Compound; Symmetry; System; Functional; Remark; Result; measured
CuInSe₂; R3m, #160; -; DFT (PBE); -; "density of electronic states g(E) within roughly 0.2 eV on either side of the Fermi level 0.151 states/eV per atom; mean Fermi velocity ⟨v_F⟩ 2.864 10⁵ m/s"; -
MoSeTe; -; neutral antisite Se on the Mo sublattice (SeMo) in a sheet, 36-atom cell; DFT (PBE); doubtful; E_vac − E_VBM 4.73 eV; -
Sn2GeSeTe2; P3m1; -; DFT (r2SCAN); -; m_h* (harmonic average over directions) 0.109 m0; -
MgZn3O4; Cm; (010) surface, 6.6 Å film; DFT (PBE); -; surface energy 0.99 J m⁻²; -
ordered MoAs₀.₅P₀.₅; Pmn2₁, #31; (100) surface plane, 5.0 Å film; DFT (r2SCAN); -; density of electronic states g(E) within roughly 0.2 eV on either side of the Fermi level 0.435 states/eV per atom; -
W₂Re; Fmmm, #69; (001) surface plane, 6.6 Å film; DFT (LDA); -; surface energy 3.75 J m⁻²; -
fluorite-type CoSi₂; -; -; DFT (PBE); -; density of electronic states g(E) within roughly 0.4 eV on either side of the Fermi level 0.367 states/eV per atom; -
Sr₂TiSnO₆; I4/m, #87; (100) surface plane, 11.2 Å film; rev-vdW-DF2; -; E_vac − E_VBM 6.50 eV; -
cubic Si₃N₄; -; substitutional Ga impurity at the Si site (GaSi) (4-fold site), 1 in 12; GFN1-xTB (tight binding); -; "calculated widest DOS gap near the Fermi level E_F 4.123 eV; calculated energy gap between occupied and unoccupied states 0.000 eV"; undoped Si3N4 (γ, spinel, Fd-3m): band gap = 5.05 eV
FeCoNi; I4mm; (110) surface, 8.7 Å film; DFT (PBE); -; net spin moment 1.70 Bohr magnetons per atom; -
ordered Hf₀.₂₅Zr₀.₂₅Ti₀.₅N; R3̄m, #166; neutral N vacancy (VN) (next to 3 Hf and 3 Ti), 32-atom cell; DFT (PBE); -; "average nearest-neighbor outward relaxation at the defect site 0.058 angstrom; largest displacement of a host atom 0.090 angstrom"; -
Ta3Co3Ge2Si; P-62m; -; DFT (PBE); -; "DOS spin polarization near E_F -4.95 %; maximum atom-resolved spin moment 0.387 Bohr magnetons"; -
PtNi6; C2/m; (100) surface, 5.0 Å film; DFT (PBEsol); -; "density of electronic states g(E) within roughly 0.2 eV on either side of the Fermi level 1.766 states/eV per atom; DOS spin polarization near E_F -75.33 %; maximum atom-resolved spin moment 0.754 Bohr magnetons"; -
BiSb₃Ta₄Se₁₆; -; isolated sheet; WC; doubtful: it includes the strain energy of another functional's geometry; enthalpy of mixing from the two-dimensional end members SbTaSe₄ and BiTaSe₄ of the same structure type 0.277 meV per atom; -
PtNiSi₂; Pmn2₁, #31; (100) surface plane, 7.0 Å film; PET-OMat-S (machine-learned potential); -; surface energy 1.49 J m⁻²; -
RuCoAl₂; P2₁, #4; (001) surface plane, 4.7 Å film; MACE-MPA-0 (machine-learned potential); -; surface energy 1.72 J m⁻²; -